Calculated properties

1. substitutional Cu on the Ni site at the Σ5(310)[001] symmetric tilt grain boundary of CsCl-type NiAl, boundary loaded with 1.29 solute atoms per nm²: r2SCAN (remark: not checked against measurements) segregation energy relative to the equivalent site in bulk NiAl (negative if bound), most stable site -0.26 eV